Simulation summary

| Crystal | Symmetry | Functional | Remark | Effective mass of electrons [m0] |
|---|---|---|---|---|
| Mg2Cd4SeS4Te | Cm, monoclinic | r2SCAN meta-GGA | - | 0.17 |
| NaCoNi2O6 | C2/m, monoclinic | HSE12s | doubtful | 2.81 |